Computed values

* monoclinic CaBeB₂O₅ (P2₁/c, monoclinic): r2SCAN meta-GGA E_f -2.95 eV atom⁻¹
* monoclinic Li₃Y₂ScSe₆ (C2/m, monoclinic): r2SCAN meta-GGA electron DOS mass mde 1.2 m₀, effective density of states in the conduction band at 300 K 3.2e+19 per cm³, spacing of the two lowest CBs 0.40 eV, effective mass (holes) 0.79 m₀, hole density-of-states effective mass 2.3 m₀, Nv at 300 K 8.7e+19 per cm³
* CaAu3In3 (Pmmn): r2SCAN meta-GGA Ca-site Vzz 1.20 ×10²¹ V/m², quadrupole asymmetry parameter for calcium 0.58, Ca quadrupolar coupling constant CQ (absolute value) 1.18 MHz, position of the highest-frequency peak in the calcium NQR spectrum 0.244 MHz
* monoclinic Ta₂Cr₄Zn₃C₃ (C2/c, monoclinic): r2SCAN meta-GGA Cr-site μ_spin magnitude (incl. SOC) 1.34 Bohr magnetons